First-principles data

Crystal, Space group, Case, Method, Result
molybdenum disilicide (MoSi2), No. 139, "random distribution of interstitial hydrogen, defect-to-lattice-site ratio 5.8:100", PBEsol, shortest distance from H to the nearest H 2.02 Å; shortest distance from H to the nearest Mo 1.83 Å; shortest distance from H to the nearest Si 1.71 Å; shortest distance from Mo to the nearest Mo 3.17 Å; shortest distance from Mo to the nearest Si 2.48 Å; shortest distance from Si to the nearest Si 2.47 Å
TaN, P-6m2, "randomly placed H atoms on N sites, 5.9 per 100 lattice sites, or 12% of the N sites", PBEsol, shortest distance from H to the nearest H 1.86 Å; shortest distance from H to the nearest N 2.18 Å; shortest distance from H to the nearest Ta 1.87 Å; shortest distance from N to the nearest N 2.85 Å; shortest distance from N to the nearest Ta 2.17 Å; shortest distance from Ta to the nearest Ta 2.76 Å
NiSi, Pnma, "randomly placed interstitial H atoms, 3.1 per 100 lattice sites", PBEsol, shortest distance from H to the nearest H 3.02 Å; shortest distance from H to the nearest Ni 1.65 Å; shortest distance from H to the nearest Si 1.92 Å; shortest distance from Ni to the nearest Ni 2.60 Å; shortest distance from Ni to the nearest Si 2.22 Å; shortest distance from Si to the nearest Si 2.57 Å
hafnium nitride (HfN), No. 225, "H randomly substituted for N, 24% of N sites, equivalent to 12.0 per 100 total lattice sites", PBEsol, shortest distance from H to the nearest H 3.13 Å; shortest distance from H to the nearest N 3.09 Å; shortest distance from H to the nearest Hf 2.15 Å; shortest distance from N to the nearest N 3.09 Å; shortest distance from N to the nearest Hf 2.17 Å; shortest distance from Hf to the nearest Hf 3.07 Å